Calculated properties

silicon (100)-(2×1) with a single hydrogen on each dimer atom, etch step F2(g) → 2 F (together on a further Si), with the surface's Si-Si and Si-H parted (the first reaction of F2 near the Si-Si dimer bond of (*Si)2(*SiH)SiF), 1.18 nm² supercell by transition-state theory on RPBE//r2SCAN+rVV10 (remark: r2SCAN+rVV10 missed its lab check on barriers; another bond may react more easily; the saddle may be that of another motion) -> log10 r (r in s⁻¹ per free site) from the gas phase at 1 Torr, 25 °C 1.6, log10 r (r in s⁻¹ per free site) from the gas phase at 1 Torr, 250 °C 2.5, log10 r (r in s⁻¹ per free site) from the gas phase at 1 Torr, 600 °C 3.2
(0001)-oriented α-quartz (SiO2) with 9.7 × 10¹⁴ geminal surface hydroxyls per cm², etch step (*O)2SiF2 + PF3(g) → (*O)SiF3 + *OPF2 (PF3 breaking the Si-O back bond), cell area 1.44 nm² by transition-state theory on r2SCAN+rVV10 (remark: this method missed its lab check on barriers) -> log₁₀ of the barrier-crossing rate (s⁻¹ per free site) from the gas phase at 25 °C and 1 Torr -46.4, log₁₀ of the barrier-crossing rate (s⁻¹ per free site) from the gas phase at 250 °C and 1 Torr -26.3, log₁₀ of the barrier-crossing rate (s⁻¹ per free site) from the gas phase at 600 °C and 1 Torr -15.4, log10 of the elementary-step rate constant in s⁻¹ from the adsorbed state at T = 25 °C -39.7, log10 of the elementary-step rate constant in s⁻¹ from the adsorbed state at T = 250 °C -18.1, log10 of the elementary-step rate constant in s⁻¹ from the adsorbed state at T = 600 °C -6.6
otherwise H-terminated Si(001)-(2×1), reaction Si3H8(g) → Si2H5* + SiH3* (dissociative adsorption) at neighbouring atoms of two dimers in one row (bare Ge and bare Ge), 2.36 nm² supercell by transition-state theory on r2SCAN+rVV10 (remark: this method missed its lab check on barriers) -> log10 r (r in s⁻¹ per free site), from the gas phase at 1 Torr and 400 °C 1.5, log10 r (r in s⁻¹ per free site), from the gas phase at 1 Torr and 600 °C 1.2, log10 r (r in s⁻¹ per free site), from the gas phase at 1 Torr and 800 °C 1.0, log10 r (r in s⁻¹ per free site), from the gas phase at 1 Torr and 1000 °C 1.0, log10 k_ads→TS (k in s⁻¹) at 400 °C 9.5, log10 k_ads→TS (k in s⁻¹) at 600 °C 9.9
(111) face of germanium capped with chlorine atoms, reaction SiH2Cl2(g) + Cl* → H* + SiHCl3(g) (exchange with a surface group; the two bonds swap partners) at a surface Ge atom, 1.25 nm² supercell by transition-state theory on r2SCAN+rVV10 (remark: not checked against measurements) -> log10 r (r in s⁻¹ per free site), from the gas phase at 1 Torr and 300 °C -13.6, log10 r (r in s⁻¹ per free site), from the gas phase at 1 Torr and 400 °C -11.4, log10 r (r in s⁻¹ per free site), from the gas phase at 1 Torr and 500 °C -9.8, log10 k_ads→TS (k in s⁻¹) at 300 °C -4.7, log10 k_ads→TS (k in s⁻¹) at 400 °C -2.3, log10 k_ads→TS (k in s⁻¹) at 500 °C -0.6